Calculations on BeMn4Se2Te3 (Cm) with hybrid DFT (HSE06) (remark: not the ground state) yield a mean Mn-site bond distance (CN = 4) of 2.684 Å.
With DFT (r2SCAN), we obtain for Cu$_2$MnSiS$_3$Te (Cm) (remark: not the ground state) a mean Mn-site bond distance (CN = 4) of 2.511 Å.
Calculations on MgMn3SeSTe2 (Pm) with DFT (r2SCAN) (remark: not the ground state) yield a mean Mn-site bond distance (CN = 4) of 2.632 Å.
Calculations on Mn3BiI3 (Pm) with DFT-PBEsol (remark: not the ground state) yield a mean Mn-site bond distance (CN = 4) of 2.730 Å.